DFT results

| Compound | Case | Theory | Remark | Result |
|---|---|---|---|---|
| the aqueous cleavage of the Si-O bond of SiF3-OSiH3 (a cluster model of SiO2) by HF2⁻ | 3 further explicit waters, etchant at 1 mol/L, associative path | r2SCAN-D4/SMD//B3LYP-D4 | this method missed its lab check | activation free energy ΔG‡ from the isolated reactants to TS1 at 25 °C (H transfer with formation of the Si-F bond) 14.0 kJ mol⁻¹ |
| aqueous cleavage of the Si-O bond of Si(OH)3-OC2H5 (a cluster model of deposited SiO2) by water (helped by H3PO4) | with 3 extra explicit water molecules and 1 M etchant, via an associative route | LC-ωPBE-D3(BJ)/SMD//B3LYP-D4 | this method missed its lab check; in ωB97M-V/SMD it lies below a neighboring minimum, so is no barrier from that side | activation free energy ΔG‡ from the isolated reactants to TS1 at 25 °C (H transfer with formation of the Si-O bond) 60.9 kJ mol⁻¹; Gibbs free energy of TS3 (Si-O bond cleavage) relative to the separated reactants at 25 °C 68.5 kJ mol⁻¹ |
| aqueous H$_2$O$_2$/HF oxidation of the Si-H bond, with Si(SiH$_3$)$_2$(OH)-H as a cluster model of silicon | 3 extra explicit H2O, preassociated etchant at 1 mol/L, multistep oxidation | ωB97M-V/SMD//B3LYP-D4 | this method missed its lab check; in ωB97M-V/SMD it lies below a neighboring minimum, so is no barrier from that side | activation free energy ΔG‡ from the isolated reactants to TS1 at 25 °C (H transfer with formation of the Si-O bond) 67.3 kJ mol⁻¹ |
| the aqueous cleavage of the Ge-O bond of Ge(OH)3-OSiH3 (a cluster model of SiGe's oxide) by acid hydrolysis with H3O⁺ | 1 further explicit water, etchant at 1 mol/L, associative path | ωB97M-V/C-PCM//B3LYP-D4 | this method missed its lab check; in ωB97M-V/SMD it lies below a neighboring minimum, so is no barrier from that side; with so few waters the separated reactants lie too high, so the etchant seems too reactive | activation free energy ΔG‡ from the isolated reactants to TS1 at 25 °C (H transfer with formation of the Ge-O bond) 47.9 kJ mol⁻¹; Gibbs free energy of the second transition state (H transfer) relative to the separated reactants at 25 °C 41.4 kJ mol⁻¹ |
| water attack on cluster-modeled SiBN (SiF$_3$-NHBH$_2$) with Si-N bond rupture in aqueous solution | microsolvated by 3 additional waters, in pure water, associative channel | LC-ωPBE-D3(BJ)/SMD//B3LYP-D4 | this method missed its lab check; no saddle was found, so a constrained structure stands in for it; in ωB97M-V/SMD it lies below a neighboring minimum, so is no barrier from that side | ΔG$_{TS1}$ relative to the sum of the isolated reactants (Si–O bond making, T = 25 °C) 22.7 kJ mol⁻¹ |
| the aqueous oxidation of the Si-Si bond of SiH2-SiH2 in the ring SiH2(SiH2)4 (a cluster model of amorphous silicon) by H2O2 | 3 further explicit waters, etchant at 1 mol/L, multistep oxidation | LC-ωPBE-D3(BJ)/SMD//B3LYP-D4 | this method missed its lab check; in ωB97M-V/SMD it lies below a neighboring minimum, so is no barrier from that side | ΔG‡(TS1) relative to separated reactants (Si–O formation + 2 H transfers, 25 °C) 99.4 kJ mol⁻¹ |
| the aqueous cleavage of the Si-Si bond of SiF3-Si(SiH3)(GeH3)2 (a cluster model of SiGe) by HF | 3 further explicit waters, etchant at 1 mol/L, associative path | r2SCAN-D4/SMD//B3LYP-D4 | this method missed its lab check; in ωB97M-V/SMD it lies below a neighboring minimum, so is no barrier from that side | activation free energy ΔG‡ from the isolated reactants to TS1 at 25 °C (H transfer with formation of the Si-F bond) 25.9 kJ mol⁻¹ |
| aqueous Si-O scission with HF as the etching species (SiF$_3$-OSiH$_3$ cluster for SiO$_2$) | with 6 extra explicit water molecules and 1 M etchant, via an associative route | ωB97M-V/C-PCM//B3LYP-D4 | this method missed its lab check; no saddle was found, so a constrained structure stands in for it | ΔG$_{TS1}$ relative to the sum of the isolated reactants (Si–F bond making, T = 25 °C) 47.8 kJ mol⁻¹ |
| water attack on cluster-modeled SiGe (GeH(SiH$_3$)$_2$-OH) with Ge-O bond rupture in aqueous solution | microsolvated by 3 additional waters, in pure water, associative channel | LC-ωPBE-D3(BJ)/SMD//B3LYP-D4 | this method missed its lab check; in ωB97M-V/SMD it lies below a neighboring minimum, so is no barrier from that side | ΔG‡(TS1) relative to separated reactants (Ge–O formation + 2 H transfers, 25 °C) 98.9 kJ mol⁻¹; ΔG‡ of TS2 (Ge–O scission with 2 H transfers, 25 °C) measured from the separated reactants 98.6 kJ mol⁻¹ |
| the aqueous cleavage of the Si-O bond of SiF3-OSi(OH)3 (a cluster model of SiO2) by H3PO4 | 1 further explicit water, etchant at 1 mol/L, associative path | PBE0-D3(BJ)/SMD//B3LYP-D4 | this method missed its lab check; no saddle was found, so a constrained structure stands in for it | ΔG$_{TS1}$ relative to the sum of the isolated reactants (Si–O bond making, T = 25 °C) 14.1 kJ mol⁻¹ |
| the aqueous cleavage of the Ge-O bond of Ge(GeH3)(OH)2-OGeH3 (a cluster model of germanium's native oxide) by H2O2 (keeping its O-O bond) | 3 further explicit waters, etchant at 1 mol/L, associative path | r2SCAN-D4/SMD//B3LYP-D4 | this method missed its lab check; in ωB97M-V/SMD it lies below a neighboring minimum, so is no barrier from that side | ΔG‡(TS1) relative to separated reactants (Ge–O formation + 2 H transfers, 25 °C) 54.3 kJ mol⁻¹; Gibbs free energy of the second transition state (H transfer) relative to the separated reactants at 25 °C 53.0 kJ mol⁻¹; Gibbs free energy of TS3 (Ge-O bond cleavage) relative to the separated reactants at 25 °C 40.4 kJ mol⁻¹ |
| the aqueous cleavage of the Si-O bond of SiF2-O in the ring SiF2O(SiH2O) (a cluster model of strained SiO2) by H3PO4 | 3 further explicit waters, etchant at 1 mol/L, associative path | ωB97M-V/SMD//B3LYP-D4 | this method missed its lab check; no saddle was found, so a constrained structure stands in for it | ΔG$_{TS1}$ relative to the sum of the isolated reactants (Si–O bond making, T = 25 °C) 33.7 kJ mol⁻¹ |